Computed values

* Ag3Cu3Sn2 intermetallic in No. 6, uniaxial strain ∥ [001]: +2%, transverse dimensions constant: DFT-PBE (remark: doubtful) energy relative to the unstrained cell 2.172 meV/atom
* HfSSe in No. 156, (0001) plane strained biaxially by +1.5%: vdW-DF energy relative to the unstrained cell 4.822 meV/atom, mean in-plane stress, positive in tension 2.008 GPa
* rock-salt TiN in Fm-3m, +2% uniaxial strain along [001], other dimensions held: SevenNet-l3i5 (machine-learned potential) energy relative to the unstrained cell 5.596 meV/atom, uniaxial stress, positive in tension 9.045 GPa
* Ca2Mg2OF6 in No. 59, (001) plane strained biaxially by -1%: DFT-PBEsol energy relative to the unstrained cell 1.638 meV/atom, mean in-plane stress, positive in tension -1.655 GPa